First-principles data

r²SCAN predicts that La2Pd2Sn [P4/mbm] has a Pd quadrupolar coupling constant CQ (absolute value) of 229 MHz, a frequency of the uppermost Pd NQR line of 67.3 MHz, a Vzz(Sn) of 7.02 ×10²¹ V/m² and an EFG asymmetry parameter η at the Sn site of 0.00.

r²SCAN gives CuKS4Tb2 [Cmcm] a Cu quadrupolar coupling constant CQ (absolute value) of 13.1 MHz and a frequency of the uppermost Cu NQR line of 7.40 MHz.

r²SCAN predicts that O5SiSrTi [C2/c] has a Ti quadrupolar coupling constant CQ (absolute value) of 61.2 MHz, a frequency of the uppermost Ti NQR line of 13.0 MHz, a Vzz(Si) of -0.63 ×10²¹ V/m² and an EFG asymmetry parameter η at the Si site of 0.59.

r2SCAN+U predicts that TiTa2O6 [P42/mnm] has a Ta quadrupolar coupling constant CQ (absolute value) of 219 MHz and a frequency of the uppermost Ta NQR line of 44.0 MHz.

r2SCAN+rVV10 gives CsLi2Sb [Pmmn] a Li quadrupolar coupling constant CQ (absolute value) of 0.259 MHz, a frequency of the uppermost Li NQR line of 0.130 MHz, a Vzz(Sb) of 6.07 ×10²¹ V/m², an EFG asymmetry parameter η at the Sb site of 0.49, a Sb quadrupolar coupling constant CQ (absolute value) of 79.6 MHz and a frequency of the uppermost Sb NQR line of 22.9 MHz.

r²SCAN predicts that AsFIrLa [P4/nmm] has an As quadrupolar coupling constant CQ (absolute value) of 69.2 MHz, a frequency of the uppermost As NQR line of 34.6 MHz, a Vzz(F) of 0.99 ×10²¹ V/m² and an EFG asymmetry parameter η at the F site of 0.00.

r2SCAN+rVV10 predicts that BaNp2Rb2S7 [I4/mmm] has a Ba quadrupolar coupling constant CQ (absolute value) of 8.53 MHz and a frequency of the uppermost Ba NQR line of 4.32 MHz.

r²SCAN predicts that LaNi3Au2 [P6/mmm] has a Ni quadrupolar coupling constant CQ (absolute value) of 10.1 MHz and a frequency of the uppermost Ni NQR line of 5.33 MHz.

r²SCAN gives HfPd7Sb2 [I4/mmm] a Sb quadrupolar coupling constant CQ (absolute value) of 79.5 MHz and a frequency of the uppermost Sb NQR line of 23.8 MHz.

r2SCAN+rVV10 gives BaSrNi3 [P3m1] a Sr quadrupolar coupling constant CQ (absolute value) of 35.9 MHz and a frequency of the uppermost Sr NQR line of 5.98 MHz.

r²SCAN gives CuGa2Mg8 [C2/m] a Ga quadrupolar coupling constant CQ (absolute value) of 10.2 MHz and a frequency of the uppermost Ga NQR line of 5.71 MHz.

r²SCAN predicts that FeNb2V3 [P63/mmc] has a V quadrupolar coupling constant CQ (absolute value) of 1.74 MHz, a frequency of the uppermost V NQR line of 0.370 MHz, a Vzz(Fe) of -2.30 ×10²¹ V/m² and an EFG asymmetry parameter η at the Fe site of 0.00.

r²SCAN predicts that La2NiPt3Si4 [P-4m2] has a Ni quadrupolar coupling constant CQ (absolute value) of 0.312 MHz and a frequency of the uppermost Ni NQR line of 0.156 MHz.

r2SCAN+rVV10 predicts that BaK2Se4Th [P2/m] has a Th quadrupolar coupling constant CQ (absolute value) of 1401 MHz and a frequency of the uppermost Th NQR line of 372 MHz.

r²SCAN gives Nb4GaSb2 [I4/mcm] a Ga quadrupolar coupling constant CQ (absolute value) of 20.7 MHz, a frequency of the uppermost Ga NQR line of 10.3 MHz, a Vzz(Sb) of 5.72 ×10²¹ V/m², an EFG asymmetry parameter η at the Sb site of 0.58, a Sb quadrupolar coupling constant CQ (absolute value) of 75.1 MHz and a frequency of the uppermost Sb NQR line of 21.3 MHz.

r2SCAN+rVV10 gives NiPRbS4 [I4/mcm] a S quadrupolar coupling constant CQ (absolute value) of 26.5 MHz and a frequency of the uppermost S NQR line of 14.3 MHz.

r²SCAN gives Ba2Ir3PdSb4 [P-4m2] a Pd quadrupolar coupling constant CQ (absolute value) of 77.2 MHz and a frequency of the uppermost Pd NQR line of 23.2 MHz.

r2SCAN+rVV10 gives BCl3 [P63/m] a Cl quadrupolar coupling constant CQ (absolute value) of 40.9 MHz and a frequency of the uppermost Cl NQR line of 21.5 MHz.

r²SCAN predicts that Ca2GaGe [P21/m] has a Ge quadrupolar coupling constant CQ (absolute value) of 8.60 MHz and a frequency of the uppermost Ge NQR line of 1.43 MHz.

r²SCAN predicts that GeMg2P2Rh5 [P4/mbm] has a Ge quadrupolar coupling constant CQ (absolute value) of 8.20 MHz, a frequency of the uppermost Ge NQR line of 1.37 MHz, a Vzz(P) of -3.61 ×10²¹ V/m² and an EFG asymmetry parameter η at the P site of 0.24.

r²SCAN gives CaCuPdSr [Amm2] a Ca quadrupolar coupling constant CQ (absolute value) of 1.44 MHz, a frequency of the uppermost Ca NQR line of 0.284 MHz, a Vzz(Pd) of -4.05 ×10²¹ V/m², an EFG asymmetry parameter η at the Pd site of 0.73, a Pd quadrupolar coupling constant CQ (absolute value) of 64.6 MHz and a frequency of the uppermost Pd NQR line of 17.9 MHz.

r2SCAN+rVV10 gives KTaI3Cl3 [R3m] a Ta quadrupolar coupling constant CQ (absolute value) of 0.579 MHz, a frequency of the uppermost Ta NQR line of 0.124 MHz, a Vzz(I) of 30.2 ×10²¹ V/m², an EFG asymmetry parameter η at the I site of 0.35, an I quadrupolar coupling constant CQ (absolute value) of 502 MHz and a frequency of the uppermost I NQR line of 147 MHz.

r2SCAN+U+rVV10 predicts that Bi2CuF12 [P-1] has a Cu quadrupolar coupling constant CQ (absolute value) of 138 MHz and a frequency of the uppermost Cu NQR line of 76.1 MHz.

r2SCAN+U gives C2MgO6V [R-3] an O quadrupolar coupling constant CQ (absolute value) of 7.66 MHz and a frequency of the uppermost O NQR line of 2.07 MHz.